DFT results

With r²SCAN, we obtain for Sr at the Ta position in Ta3N5 (tantalum(V) nitride) (space group Cmcm) (at the 4c position, 6 × N at ⟨d⟩ = 2.08 Å) (remark: this charge state isn't settled) a Sr site-projected magnetic moment inside the PAW augmentation sphere, defect charge 0 of 0.00 μB.